Computed values

compound & space group & case & experiment & theory & result \\
\hline
NiAs-type BaO & P63/mmc, No. 194 & - & - & the study of doping limits (r²SCAN+rVV10, against HSE06's band edges) & E_F − E_V at the p-type doping limit 0.01 eV; n-type doping limit below the conduction band minimum -0.56 eV \\
W2MoGeSi5 & Fmm2, No. 42 & - & - & r2SCAN & total magnetic moment per atom 0.00 μ_B/atom \\
CaHfN2 & I41/amd, No. 141 & - & - & r2SCAN & density 7.95 g cm⁻³; E_coh 6.21 eV atom⁻¹ \\
Al3VO6 & P2/c, No. 13 & - & - & r²SCAN+U & computed energy band gap 0.82 eV \\
InSbO2F4 & P21/c, No. 14 & - & - & r²SCAN+rVV10 & formation enthalpy -2.28 eV atom⁻¹ \\
YbAl26B54 & P6/mmm, No. 191 & - & - & r2SCAN & computed energy band gap 0.00 eV \\
Mn2ZrO6 & Pbcn, No. 60 & - & - & r2SCAN & compression modulus 230 GPa \\
LiTaO2 & R-3m, No. 166 & - & - & a learned potential, on slabs that it relaxed and DFT didn't & weighted surface energy ⟨γ⟩ from the Wulff construction (slabs optimised with an ML potential, not with DFT) 1.89 J m-2; Wulff area fraction of the main facet family from slabs relaxed with a machine-learning potential but not with DFT 32 %; flatness of the Wulff construction from slabs optimized with a machine-learned interatomic potential and not with DFT 1.52; Wulff shape elongation (MLIP-relaxed slabs, no DFT relaxation) 1; sphericity of the equilibrium crystal shape from slabs relaxed with a machine-learning potential rather than DFT 0.91 \\
rock-salt CeC & - & - & CeC (phase not stated): density = 7.483 g/cm³ (X-ray) & r2SCAN & density 7.21 g cm⁻³; formation energy ΔE_cp relative to the most competing phases 123 meV atom⁻¹; E_coh 5.99 eV atom⁻¹; electronic DOS g(E_F) 0.57 per eV per atom \\
Zr2SiAsSeS & P-4m2, No. 115 & - & - & r2SCAN & total magnetic moment per atom 0.00 μ_B/atom \\
ordered Ba0.2Sr0.8O & R-3m, No. 166 & - & - & r2SCAN & compression modulus 89 GPa \\
TiNbGe4 & F222, No. 22 & - & - & r²SCAN+rVV10 & total magnetic moment per atom 0.00 μ_B/atom \\
Y4Cu33(0001) & P-3m1, No. 164 & slab: large & - & r2SCAN & meta-GGA (r2SCAN) adsorption energy for *H -0.35 eV; meta-GGA (r2SCAN) adsorption energy for *S -1.30 eV; r²SCAN adsorption energy difference ΔE_H* − ΔE_S* 0.95 eV \\
CdBeSe2 & I-42d, No. 122 & - & - & r2SCAN & optical dielectric constant calculated with r2SCAN 6.14 \\
MgSc2O4(100) & Fd-3m, No. 227 & - & - & G0W0 from r²SCAN, with the vacuum from r²SCAN & ionisation energy of the most stable surface (G₀W₀) 7.37 eV; depth of the G0W0 conduction band minimum below the vacuum level at the most stable surface 0.57 eV \\
Li3PtAg5Sn3 & P3m1, No. 156 & - & - & r2SCAN & compression modulus 78 GPa \\